DFT results

r²SCAN with semicore states gives an In atom (bonded to 5 O at 2.05 to 2.26 Å) in a-InGaZnO4 at a low density of 4.75 g/cm³ (defect-free, quenched sample 1) (remark: such values missed their lab check, which had only other elements; a learned potential made the glass) a quadrupole coupling constant C_Q of ¹¹⁵In of 443 MHz.